Calculated properties

Crystal; Space group; System; Method; Remark; Result
Ge(100)-(2×1) with one OH and one H per dimer, all OH on the same side of the dimer row; -; reaction O-H* + SiH2Cl2 → O-SiH2Cl* + HCl (first ligand exchange), 1.28 nm² slab cell; ωB97M-V//r²SCAN+rVV10 with a CCSD(T) cluster correction; not checked against measurements; "pre-reaction adsorption energy, negative when bound -0.54 eV; reaction energy with both reactants and products at infinite separation -0.40 eV; energy of reaction from isolated reactants to adsorbed products, before any product desorbs -0.83 eV; desorption energy of the gaseous product 0.43 eV"
glassy Ta2O5; -; reaction Ta-O + H2S → Ta-SH + H-O of one molecule with one Ta-O bond, after reaction at one 2.01 Å bond chosen for a low-lying TS, a site with 5 O neighbors on the attacked Ta and 3 Ta on the leaving O, at 100° and 141° to the bond; r²SCAN+rVV10; "a learned potential made the glass; the attacked bond doesn't fully break; the product is barely a minimum"; "Ta···O separation of the attacked centre and the leaving atom 2.27 Å; d(Ta–S) between the attacked atom and the S from the molecule 2.53 Å; S(molecule)–H(transferred) distance 1.76 Å; distance d(O–H) between the leaving and transferred atoms 1.06 Å"
the reaction SiF* + H* → HF* + Si* on Si-terminated ZrSi2(021) (axes c < a < b); -; -; RPBE//rev-vdW-DF2; -; reaction barrier referenced to the separately adsorbed reactants 2.35 eV
β-PbF2(111); -; reaction PbBr* + F* → Pb vacancy + PbFBr(g) at a top Pb atom (originally bonded to 7 F), 1.35 nm² cell; r²SCAN+rVV10; "not checked against measurements; may include a rearrangement of the surface; the vacancy's form may be peculiar to r2SCAN+rVV10"; etch product desorption energy 2.91 eV
ZrSiO4; I41/amd; F on O's site next to Y on Zr's site, charge +1, spin 1/2, about C1 symmetry, nucleus: O with 1 Si at 1.66 Å and 2 Zr at 2.23 to 2.28 Å, 2.44 Å from the atom with the most spin; HSE06; the sign means little, as η is near 1; "CQ(¹⁷O) 4.04 MHz; EFG asymmetry parameter η 0.90"
bromine-modified reconstructed m-HfO2(001), with O replaced by 2 Br (0.9 per 100 Å²); -; recoil ejection of HfBr from the surface, outward normal recoil on the HfBr moiety as a whole, bridging ligands shared with neighbours included, surface coordination 5 Hf-O/2 Br-Hf, Hf 1.92 Å down from the highest atom, 1.06 nm² surface cell, 0 K; r²SCAN; not checked against measurements; frozen-fragment dissociation energy for loss of neutral HfBr 21.55 eV
amorphous Ga-Zn oxide (Ga:Zn = 1:1); -; "O atom (bonded to 2 Ga and 1 Zn; 3.75 Å from the defect) at interstitial H (charge -1; as H on metal; nearest metals Zn at 1.6 Å, Zn at 1.8 Å, Ga at 2.8 Å, Zn at 2.9 Å and Zn at 2.9 Å)"; HSE06 on r²SCAN geometries; "such values missed their lab check; a learned potential made the glass; usually not the lowest form at this charge"; ¹⁷O C_Q 5.61 MHz
CH3C(C)(O)O(a) → CH3C(O)O(a) + C(a) on the iridium (100) surface; -; -; harmonic transition-state theory on rev-vdW-DF2; this method missed its lab check on barriers; "lg(k_fwd/s⁻¹) at 200 °C 9.4; lg(k_fwd/s⁻¹) at 300 °C 10.1; lg(k_fwd/s⁻¹) at 400 °C 10.6; log10(k_rev/s⁻¹) at 300 °C, per site at unit coverages -4.4"
cubic gold (Au); Fm-3m, #225; substitutional P on the Au site at the 1/2⟨110⟩ 60° dislocation, b = 1/2⟨110⟩, line direction ⟨110⟩, slip plane (111), defect spacing of 8.7 Å along the line; PBEsol; the same calculation in r2SCAN missed its lab check in other metals; defect–dislocation binding energy, positive for attraction 0.27 eV
AlH(iPr-amd) adsorbed on Al/Cu-terminated θ-CuAl2(101); -; iPr-amd: N,N'-diisopropylacetamidinate; optB88-vdW//rev-vdW-DF2; the same calculation in rev-vdW-DF2 missed its lab check; reaction energy to form it from solid aluminum and gaseous CH4, NH3 and H2 4.45 eV
cubic platinum dialuminide (PtAl2); Fm-3m, #225; interstitial S, most stable site, S replaces Pt and kicks it off its lattice site, S bonded to 8 Al, displaced Pt off-lattice, S from H2S releasing H2; RPBE on rescaled r²SCAN geometries; "not checked against measurements; the lowest interstitial has a host atom off its site, which may take a high barrier to reach; in the undisturbed crystal it would dissolve less, bind to vacancies much more strongly and perhaps move faster"; "solution energy E_sol excluding zero-point energy 0.42 eV; ZPE-corrected solution energy (ZPE from r2SCAN) 0.33 eV"
interstitial H in amorphous In-Ga oxide (In:Ga = 3:1); -; 180-atom sample no. 7, Fermi level at the conduction band minimum, against ½H2; HSE06 (relaxed in HSE06); "a learned potential made the glass; the activation energy is too high, to judge by measurements"; sum of the lowest formation energy and the long-range migration barrier, charge +1 0.00 eV
N adatom on freestanding monolayer 1T-ZrSe2; -; -; HSE06; "the same atoms are lower as another defect; such sites, shapes and spins missed their lab check"; "vertical height of N above the outermost atomic layer of the monolayer, charge state 0 0.70 Å; Bader charge on N (q = 0) -0.94 e"
ZnF2 (110) surface; -; ligand transfer F* + NbCl5 → Cl* + NbFCl4, which hands Cl to a top Zn atom (originally bonded to 5 F), lateral cell area of 1.65 nm²; transition-state theory on ωB97M-V//r²SCAN+rVV10; "r2SCAN+rVV10 missed its lab check on barriers; a higher saddle may lie on the way; a lower path may exist; the products lie above the transition state; the saddle may be that of another motion"; "log10 of the kinetic constant in s⁻¹ for the adsorbed molecule passing over the barrier at 150 °C 5.6; log10 of the kinetic constant in s⁻¹ for the adsorbed molecule passing over the barrier at 250 °C 7.0; log10 of the kinetic constant in s⁻¹ for the adsorbed molecule passing over the barrier at 350 °C 7.9"
AlN(10-10) clean surface; -; "reaction Ga(CH3)3(g) → Ga(CH3)2* + CH3* (dissociative adsorption; Ga(CH3)2 goes to the N atom and CH3 to the Al atom) at two top atoms that face each other across a trough (bare Al and bare N), 1.23 nm² slab cell"; HSE06-D3(BJ)//r²SCAN+rVV10; "r2SCAN+rVV10 missed its lab check on barriers; a higher saddle may lie on the way; the saddle covers only a later part of the step; the saddle may be that of another motion"; "reaction barrier referenced to the starting point of the path 0.06 eV; relative energy of the transition state (zero = separated reactants) -2.23 eV"
reaction Co(acac)2* → Co(acac)* + acac* on Co/Si-terminated CoSi(100) precovered with 3.8 I per nm²; -; 1.56 nm² cell, acac: acetylacetonate; harmonic transition-state theory on RPBE//rev-vdW-DF2; "a pose with a barely broken bond is lower; an adsorbed state may be short-lived; the surface itself rearranges; the search may have missed a lower arrangement of the layer; a lower path may have been missed; only an estimate, as no saddle converged; may be too fast, as any rise to the separated fragments isn't counted; the reactant is unbound in this method, so this means little"; "lg(k_fwd/s⁻¹) at 200 °C 6.7; lg(k_fwd/s⁻¹) at 300 °C 7.7; lg(k_fwd/s⁻¹) at 400 °C 8.5"